First-principles data

manganese selenide (MnSe₅) (space group P2/m) by DFT-HSE06 => calculated band gap 0.45 eV
gadolinium(III) telluride (space group Pnma) by r²SCAN+rVV10 => bulk modulus 56 GPa
La3SbTe2 (space group P-3m1) by r²SCAN+rVV10 (remark: metallic, and in good metals electrons carry most of the heat) => bulk over shear modulus 1.97, longitudinal sound speed 3.94 km/s, transverse sound speed 2.17 km/s, mean sound speed 2.42 km/s, Debye temperature 222 K, minimum lattice thermal conductivity 0.44 W/(m K)
Mg₂Pd₅Au intermetallic (space group Pbam) by DFT-r2SCAN => unscreened plasma energy of free electrons 5.09 eV, least unscreened plasma energy over polarisations 5.01 eV, plasmonic quality −ε1/ε2 at 633 nm 0.23, sunlight absorbed by an opaque piece 35 %, daylight through a 10 nm film 26 %, width of hyperbolic range 0.00 eV